Task: estimate the PBEsol result for a (110)-oriented cubic boron nitride surface (6.4 Å film).
Answer: surface energy 3.18 J/m2

Task: estimate the PBEsol result for a (110)-oriented RuCoAl2 surface in P4/mmm, tetragonal (8.2 Å film).
Answer: work function Φ 4.86 eV

Q: What does r2SCAN+D3(BJ)-ATM give for an atomically thin sheet of Sn2S3Se in Cm, monoclinic (1 layer) (remark: doubtful)?
A: The electron effective mass m* is 0.36 mₑ.

Q: What does r2SCAN give for TaNbO5 in Pmc2_1, orthorhombic (remark: doubtful)?
A: The nearest-neighbor distance averaged over all atoms is 1.944 Å.

Q: What does r2SCAN give for Ta3Nb2C5 in I4/mmm, tetragonal (remark: doubtful)?
A: The DOS near EF (about ±0.4 eV) is 0.324 states/eV per atom.

Task: estimate the vdW-DF result for a (010)-oriented LaAu surface in Cmcm, orthorhombic (11.4 Å film).
Answer: work function Φ 2.11 eV

Task: estimate the r2SCAN+D3(BJ) result for the point defect S_Pt^0 (next to 6 S) in PtSTe in P-3m1, trigonal (24-atom cell, from the pure elements).
Answer: ΔEf 2.02 eV

Q: What does r2SCAN give for the point defect P_Ge in Si2CGe in Pmc2_1, orthorhombic (25% P)?
A: The length of lattice vector a is 3.451 Å, the b lattice parameter is 6.094 Å, the unit-cell parameter c is 5.630 Å, the doped-site bond distance d_avg, averaged over the 4 nearest neighbours is 2.319 Å and the ΔV_atom/V_atom is -1.342 %.

Task: estimate the r2SCAN result for Ba4Zr2HfPbO12 in I4/mmm, tetragonal.
Answer: ρ_calc 7.254 g/cm3, nearest-neighbor distance averaged over all atoms 2.266 Å, length of lattice vector a 5.965 Å, unit-cell parameter c 16.85 Å, mean separation ⟨d⟩ between lead and its 6 closest neighbors 2.154 Å and mean separation ⟨d⟩ between hafnium and its 6 closest neighbors 2.074 Å

Task: estimate the PBE result for a (11-20)-oriented Ga2AlP3 surface in P3m1, trigonal (7.8 Å film).
Answer: CBM depth below vacuum 4.17 eV

Task: estimate the PBE result for the point defect H_i^0 in rutile titanium dioxide (24-atom cell, Ti-rich) (remark: doubtful: it includes the strain energy of another functional's geometry).
Answer: ΔEf 0.44 eV

Task: estimate the PBE result for the (100) surface of HfTiO4 in I-4m2 (3.9 Å film).
Answer: IP 7.22 eV

Task: estimate the HSE06@PBE result for the (11-20) surface of RbO3Cl in R3m (12.1 Å film).
Answer: CBM depth below vacuum 0.84 eV

Q: What does LAK give for Al3PAs2 in Imm2 (remark: doubtful: it includes the strain energy of another functional's geometry)?
A: The E_f is -0.64 eV per atom.

Task: estimate the PBE result for the point defect W_Nb^0 in WNb2 in P-3m1, trigonal (under +1% of biaxial strain in the (0001) plane ({111} on the underlying cubic axes), 27-atom cell, W-rich).
Answer: ΔEf -0.11 eV

Task: estimate the MACE-MPA-0 (machine-learned potential) result for AgCu2Al3O6 in C2/m, monoclinic (remark: without LO-TO splitting).
Answer: top zone-centre optical mode 699 cm^-1